Simulation summary

Within r²SCAN+rVV10, RhPtBi4 [P21/c] is found to have a mean Bader basin volume (Rh) of 20.5 Å³, a mean Bader basin volume (Pt) of 24.0 Å³ and a mean Bader basin volume (Bi) of 26.1 Å³.

Within HSE06, sodium yttrium oxide (NaYO2) [R-3m] is found to have a calculated band gap of 6.0 eV.